| formula | case | theory | remark | result |
|---|---|---|---|---|
| OH-terminated amorphous HfO2 (6.7 OH nm⁻²) | F atom (bonded to Si, and to Hf of the surface) of intact adsorbed SiF2, coverage = 0.84/nm2 | r2SCAN ΔSCF on r2SCAN+rVV10 geometries | not checked against measurements; one small patch, and a learned potential made the glass | F 1s core-level shift (CLS) from the line of F bound to Si in gas-phase SiF2 -2.84 eV; initial-state contribution to the F 1s core-level shift relative to F bonded to Si in gas-phase SiF2 -1.19 eV; final-state contribution to the F 1s core-level shift relative to F bonded to Si in gas-phase SiF2 -1.65 eV |
| Cl/Si(111) (1 ML, one Cl on each top Si) | F atom (bonded to Si of the surface; F-surface Si 1.60 Å) of reacted F2 (split into 2 × F (on Si)), coverage = 0.87/nm2 | r2SCAN ΔSCF on r2SCAN+rVV10 geometries | not checked against measurements; other products may be lower | ΔBE(F 1s) vs. F bonded to F in F2(g) -6.30 eV; F 1s initial-state shift vs F bound to F in gaseous F2 -3.09 eV; F 1s final-state shift with respect to F bound to F in gas-phase F2 -3.21 eV |
| bare TiN(100) | F atom (bonded to C, and to Ti of the surface) of intact adsorbed CH3F, coverage 0.86 per nm² | r2SCAN ΔSCF on r2SCAN+rVV10 geometries | not checked against measurements | ΔBE(F 1s) vs. F bonded to C in CH3F(g) (adsorbate-free surface work function Φ added) -2.08 eV; F 1s BE shift, initial-state part (adsorbate-free surface WF added, reference: F bonded to C in gas-phase CH3F) 1.27 eV; F 1s BE shift due to final-state effects, referenced to F bound to C in CH3F vapor (WF of the adsorbate-free surface added to the BE) -3.35 eV |
| OH-terminated amorphous SiO2 (4.1 OH nm⁻²) | F atom (in a molecule with no bond to the surface; bonded to C; one of 6 alike) of intact adsorbed hexafluoroacetylacetone (enol), coverage = 0.69/nm2 | r2SCAN ΔSCF on r2SCAN+rVV10 geometries | not checked against measurements; one small patch, and a learned potential made the glass; the surface is metastable, as it has a lower form | ΔEB(F 1s) vs. F bonded to C in gas-phase Hhfac, mean of 6 alike atoms -0.53 eV; initial-state part of the F 1s shift (relative to F bonded to C in gaseous Hhfac, a mean over 6 such atoms) -0.05 eV; final-state (screening) part of the F 1s shift (relative to F bonded to C in gaseous Hhfac, a mean over 6 such atoms) -0.48 eV |
| bare Al(111) | F atom (bonded to Mo, and to Al of the surface; one of 3 alike) of intact adsorbed MoF6, coverage 0.91 per nm² | PBEsol ΔSCF on r2SCAN+rVV10 geometries | not checked against measurements; at best metastable, as a reacted form is lower | ΔBE(F 1s) vs. F bonded to Mo in MoF6(g) (adsorbate-free surface work function Φ added) -3.63 eV |